Computed values

Formula & System & Theory & Remark & Share of the named motion in the band [%] \\
\hline
amorphous SiO₂ surface with 4.1 OH groups per nm² & band of the twist of CH2 bonded to C and O (one mode per cell) at the reacting site after the step O-H* + SiMe3(OEt) → O-SiMe2(OEt)* + CH4, 1.5 nm² supercell & r2SCAN+rVV10 & one small patch, and a learned potential made the glass; the product may have lower forms & 79 \\